Simulation summary

Formula & System & Theory & Remark & Mean effective coordination number of Zn & Mean bond length of Zn [Å] & Mean Bader charge of Zn [e] & Shortest distance from Zn to O vacancy [Å] & Mean change in the bond vectors far from the dopants [Å] \\
\hline
freestanding (101)-oriented tetragonal ZrO$_2$ (P42/nmc) thin film with a thickness of 6 cation layers & orientation given for a 3.6 × 3.6 × 5.2 Å bulk cell, uncapped, zinc doping in the second cation plane, 1 Zn in place of Zr with 1 oxygen vacancy per 45 Å² cell & r²SCAN+rVV10 & not checked against measurements & 5.5 & 2.143 & 1.40 & 4.24 & 0.01 \\